Simulation summary

- C14H14N4O4 (space group #2): GLLB-SC (remark: doubtful) me* 3.97 m0
- GaS (space group #166), ε_[11-20] = +2.4%, uniaxial: r²SCAN (remark: doubtful) me* 0.49 m0
- La2Nb2SiO9 (space group #12): PBEsol (remark: doubtful: the gap is so narrow that the bands may be inverted) me* 2.15 m0
- MgZnTe2 (space group #6): r²SCAN me* 0.17 m0
- Sc2LiAgS4 (space group #46), lattice parameters set to Sc2LiAgSe4 values: PBEsol (remark: doubtful) me* 1.16 m0
- pyrite PtN2, ε_[001] = +1.5%, uniaxial: HSE06 (remark: doubtful) me* 0.63 m0
- TlInMnSnI6 (space group #146): TASK me* 0.39 m0
- RbZn2I5 (space group C2): WC me* 0.31 m0